| Compound | Space group | System | Functional | Average nearest-neighbor distance [angstrom] | Film thickness (nucleus to nucleus) [angstrom] | min. internuclear distance [angstrom] |
|---|---|---|---|---|---|---|
| Ta4N5 (001) surface | I4/m | 6.4 Å slab | GGA-PBEsol | 2.050 | 4.734 | 1.984 |